First-principles data

compound	space group	system	method	remark	result
IrPb₂	Fm-3m, No. 225	-	OFR2	-	volume 23.9 Å³/atom
MgCdZnSe3	P63mc	at 1.5 GPa	DFT-HSE06	-	volume 25.4 Å³/atom
Nb₄B₂PtSe	P-6m2, No. 187	-	DFT-r2SCAN	-	formation energy -0.67 eV/atom
GaAl₃P₄	Pmm2, No. 25	+1.5% biaxial (100) strain at constant perpendicular cell length	DFT-PBEsol	-	lowest optical phonon at the zone centre (negative if imaginary) 102.3 cm⁻¹; mean electronic relative permittivity 8.983; long-wavelength refractive index (mean over directions) 2.997
Hf3PbO	Cmcm	-2% biaxial strain in the (010) plane	DFT-PBEsol	-	density of states within about 0.2 eV of the Fermi level 0.515 states/eV per atom; mean in-plane stress, positive in tension -2.067 GPa
Pb₄SSe₂Te	F222, No. 22	+3% (110) biaxial strain	DFT-PBEsol	doubtful: it relaxed to a cell whose proportions differ from the given one's by over 8%	energy relative to the unstrained cell 14.66 meV/atom; mean in-plane stress, positive in tension 2.593 GPa
ZrNb₃CrN₅	R3m, No. 160	-	MACE-MPA-0 (machine-learned potential)	-	lowest optical phonon at the zone centre (negative if imaginary) 78.49 cm⁻¹
Co3NiCu2	P4mm	-	DFT-PBEsol	-	density of states within about 0.2 eV of the Fermi level 0.985 states/eV per atom; spin polarisation near the Fermi level -66.49 %; largest spin moment on one atom 1.607 μB
CrPt4Zn	P4/mmm	-	DFT-PBEsol	not the ground state	formation energy -0.31 eV/atom
Cu₂Se₃	Cmcm, No. 63	-	DFT (LDA)	doubtful: it includes the strain energy of another functional's geometry	formation energy 0.05 eV/atom
Zr₈MnNi	C2/m, No. 12	under uniaxial strain of +0.75% in the [010] direction	DFT-PBEsol	-	computed band gap 0.00 eV
MnPtSe₃S	Pm, No. 6	parallel (FM) spin order	optB86b-vdW	-	largest spin moment on one atom 2.803 μB